DFT results

Compound & Space group & Functional & net magnetic moment μ [μB per atom] \\
\hline
orthorhombic Li$_2$SrRh & Pmmn, #59 & r²SCAN & 0.00 \\
YPdGa2 & Cmcm & r²SCAN & 0.00 \\
orthorhombic AlAsO$_3$ (aluminium arsenite) & Pnma, #62 & HSE06 & 0.00 \\
orthorhombic NaGaTiO$_4$ & Pmmn, #59 & r²SCAN+U & 0.00 \\
orthorhombic GeAs$_2$ (germanium diarsenide) & Pbam, #55 & vdW-DF-cx & 0.00 \\
rhombohedral GeSb$_2$Se$_4$ & R3m, #160 & HSE06+D3 & 0.00 \\
tetragonal Ta$_2$Se & P4/nmm, #129 & optB86b-vdW & 0.00 \\
orthorhombic ZnInAsTe & Pmn2$_1$, #31 & r²SCAN & 0.00 \\